Computed values

atomic F on the Ru/Si-terminated CsCl-type RuSi(110) surface, the most weakly bound atom of an adsorbed layer of 5.5 F atoms/nm² (4 per cell), with the others left on the surface, most stable site | rev-vdW-DF2 (remark: metastable, as a structure with another adatom moved lies lower) | vibrational frequency of F in the fixed host (lowest of three modes): 24 cm⁻¹ | vibrational frequency of F in the fixed host (middle of three modes): 58 cm⁻¹ | vibrational frequency of F in the fixed host (highest of three modes): 595 cm⁻¹